Simulation summary

Compound, Case, Theory, Remark, Result
amorphous In-Ga-Zn oxide (In:Ga:Zn = 1:4:1), "Ga atom (bonded to 6 O at 1.92 to 2.05 Å), defect-free, quenched sample 2", LAK on r²SCAN geometries, such values missed their lab check; a learned potential made the glass, nuclear quadrupole coupling constant C_Q of ⁷¹Ga 10.8 MHz
low-density a-InGaZnO4 model with ρ = 5.53 g·cm⁻³, "Ga atom (bonded to 4 O; 2.73 Å from the defect) at an O vacancy (charge +2; the missing O was bonded to 1 In, 1 Ga and 1 Zn; nearest metals Zn at 2.4 Å, In at 2.5 Å, Ga at 2.7 Å, Zn at 3.0 Å and In at 3.2 Å)", HSE06 on r²SCAN geometries, such values missed their lab check; a learned potential made the glass, nuclear quadrupole coupling constant C_Q of ⁷¹Ga 20.6 MHz
amorphous In-Ga-Zn-O (In:Ga:Zn = 2:1:2), "Ga atom (bonded to 4 O; to 5 O without the defect; 2.37 Å from the defect) at an O vacancy holding two H (charge +2; as one H on metal and a hydroxyl; the missing O was bonded to 2 In, 1 Ga and 1 Zn; nearest metals Zn at 1.9 Å, In at 2.2 Å, Ga at 2.4 Å, In at 2.6 Å and Zn at 3.2 Å)", HSE06 on r²SCAN geometries, such values missed their lab check; a learned potential made the glass, nuclear quadrupole coupling constant C_Q of ⁷¹Ga -25.9 MHz
amorphous form of Ga2O3, "Ga atom (bonded to 4 O; 2.78 Å from the defect) at an O vacancy holding two H (charge +2; as one H on metal and a hydroxyl; the missing O was bonded to 3 Ga; nearest metals Ga at 1.8 Å, Ga at 1.9 Å, Ga at 2.2 Å, Ga at 2.8 Å and Ga at 2.9 Å)", HSE06 on r²SCAN geometries, such values missed their lab check; a learned potential made the glass, nuclear quadrupole coupling constant C_Q of ⁷¹Ga 19.0 MHz
amorphous In-Ga-Zn oxide (In:Ga:Zn = 1:2:1), "Ga atom (with a share of the trapped electrons; neighbours O at 1.89, 1.94, 1.95 and 2.07 Å; nearest metal In at 2.75 Å; 1.75 Å from the defect) at an O vacancy (charge 0; the missing O was bonded to 1 In and 2 Ga; nearest metals In at 1.6 Å, Ga at 1.7 Å, Ga at 2.1 Å, Ga at 3.5 Å and Ga at 3.7 Å)", LAK on r²SCAN geometries, such values missed their lab check; a learned potential made the glass, nuclear quadrupole coupling constant C_Q of ⁷¹Ga 22.3 MHz; asymmetry parameter of the nuclear quadrupole interaction 0.10
amorphous ternary oxide containing gallium and zinc in a mole ratio of 5 to 1, "Ga atom (bonded to 4 O; 2.62 Å from the defect) at interstitial H (charge -1; as a hydroxyl; nearest metals Ga at 2.4 Å, Ga at 2.6 Å, Ga at 2.6 Å, Ga at 2.8 Å and Zn at 2.8 Å)", DFT-r2SCAN, "such values missed their lab check; a learned potential made the glass; it may ionize in a larger cell; metals trap two of the electrons, and in HSE06 such forms are almost never as stable as charge +1; includes a lasting rearrangement of the glass", nuclear quadrupole coupling constant C_Q of ⁷¹Ga 17.5 MHz; asymmetry parameter of the nuclear quadrupole interaction 0.23
amorphous In-Ga-Zn-O (In:Ga:Zn = 2:1:1), "Ga atom (neighbours O at 1.81, 1.84, 1.90 and 2.30 Å; H at 1.69 Å; nearest metal Zn at 2.93 Å; 1.69 Å from the defect) at interstitial H (charge -1; as H on metal; nearest metals Ga at 1.7 Å, Ga at 1.7 Å, Ga at 2.8 Å, Ga at 3.1 Å and Zn at 3.3 Å)", LAK on r²SCAN geometries, "such values missed their lab check; a learned potential made the glass; usually not the lowest form at this charge; the sign means little, as η is near 1", nuclear quadrupole coupling constant C_Q of ⁷¹Ga -18.4 MHz; asymmetry parameter of the nuclear quadrupole interaction 0.93
amorphous ternary oxide containing indium and gallium in a mole ratio of 2 to 1, "Ga atom (bonded to 5 O; 2.51 Å from the defect) at interstitial H (charge +1; as a hydroxyl; nearest metals Ga at 2.5 Å, Ga at 2.6 Å, Ga at 2.6 Å, In at 2.8 Å and In at 2.9 Å)", LAK on r²SCAN geometries, such values missed their lab check; a learned potential made the glass, nuclear quadrupole coupling constant C_Q of ⁷¹Ga -23.7 MHz
amorphous In-Ga-Zn-O (In:Ga:Zn = 3:2:1), "Ga atom (bonded to 4 O; 3.95 Å from the defect) at an O vacancy holding two H (charge 0; as two H on metals; the missing O was bonded to 2 In, 1 Ga and 1 Zn; nearest metals Zn at 1.9 Å, Ga at 2.1 Å, In at 2.5 Å, In at 3.1 Å and In at 3.6 Å)", LAK on r²SCAN geometries, "such values missed their lab check; a learned potential made the glass; the sign means little, as η is near 1", nuclear quadrupole coupling constant C_Q of ⁷¹Ga 8.5 MHz
amorphous In-Ga-Zn-O (In:Ga:Zn = 1:3:2), "Ga atom (bonded to 4 O; 2.82 Å from the defect) at interstitial H (charge -1; as a hydroxyl; nearest metals Zn at 2.5 Å, In at 2.7 Å, Ga at 2.8 Å, In at 2.8 Å and In at 3.0 Å)", DFT-r2SCAN, "such values missed their lab check; a learned potential made the glass; metals trap two of the electrons, and in HSE06 such forms are almost never as stable as charge +1; includes a lasting rearrangement of the glass; the sign means little, as η is near 1", nuclear quadrupole coupling constant C_Q of ⁷¹Ga -13.6 MHz; asymmetry parameter of the nuclear quadrupole interaction 0.92
amorphous In-Ga-Zn oxide (In:Ga:Zn = 4:1:1), "Ga atom (bonded to 5 O; 3.76 Å from the defect) at interstitial H (charge -1; as a hydroxyl; nearest metals In at 2.3 Å, Zn at 2.4 Å, In at 2.6 Å, In at 2.7 Å and In at 3.4 Å)", HSE06 on r²SCAN geometries, "such values missed their lab check; a learned potential made the glass; it may ionize in a larger cell; metals trap two of the electrons, and in HSE06 such forms are almost never as stable as charge +1; includes a lasting rearrangement of the glass", nuclear quadrupole coupling constant C_Q of ⁷¹Ga 16.6 MHz
amorphous ternary oxide containing indium and gallium in a mole ratio of 1 to 5, "Ga atom (bonded to 4 O at 1.82 to 1.88 Å) (the highest in coupling of 3 such), defect-free, quenched sample 1", r²SCAN with semicore states, such values missed their lab check; a learned potential made the glass, nuclear quadrupole coupling constant C_Q of ⁷¹Ga -9.6 MHz
amorphous ternary oxide containing indium and gallium in a mole ratio of 1 to 1, "Ga atom (bonded to 6 O; 3.25 Å from the defect) at an O vacancy holding two H (charge 0; as two H on metals; the missing O was bonded to 1 In and 2 Ga; nearest metals Ga at 1.8 Å, In at 2.1 Å, Ga at 2.9 Å, Ga at 3.0 Å and Ga at 3.3 Å)", DFT-r2SCAN, such values missed their lab check; a learned potential made the glass; includes a lasting rearrangement of the glass, nuclear quadrupole coupling constant C_Q of ⁷¹Ga -12.0 MHz; asymmetry parameter of the nuclear quadrupole interaction 0.07
amorphous In-Ga-Zn-O (In:Ga:Zn = 2:2:1), "Ga atom (bonded to 4 O at 1.81 to 1.93 Å), defect-free, quenched sample 1", LAK on r²SCAN geometries, such values missed their lab check; a learned potential made the glass, nuclear quadrupole coupling constant C_Q of ⁷¹Ga 24.0 MHz
amorphous ternary oxide containing indium and gallium in a mole ratio of 3 to 1, "Ga atom (bonded to 4 O; 2.90 Å from the defect) at an O vacancy holding one H (charge -1; as H on metal; the missing O was bonded to 1 In and 2 Ga; nearest metals Ga at 1.8 Å, In at 2.0 Å, Ga at 2.7 Å, Ga at 3.0 Å and Ga at 3.5 Å)", DFT-r2SCAN, "such values missed their lab check; a learned potential made the glass; it may ionize in a larger cell; metals trap two of the electrons, and in HSE06 such forms are almost never as stable as charge +1; the sign means little, as η is near 1", nuclear quadrupole coupling constant C_Q of ⁷¹Ga -10.8 MHz; asymmetry parameter of the nuclear quadrupole interaction 0.94
amorphous In-Ga-Zn-O (In:Ga:Zn = 2:3:1), "Ga atom (bonded to 4 O at 1.82 to 1.88 Å) (the higher in coupling of 2 such), defect-free, quenched sample 1", DFT-r2SCAN, "such values missed their lab check; a learned potential made the glass; the sign means little, as η is near 1", nuclear quadrupole coupling constant C_Q of ⁷¹Ga 14.7 MHz; asymmetry parameter of the nuclear quadrupole interaction 0.99